First-principles data

| Formula | Symmetry | System | Theory | Surface energy [J/m²] |
|---|---|---|---|---|
| As2TeSeS | P21/c, #14 | (010) slab | r2SCAN+rVV10 | 0.17 |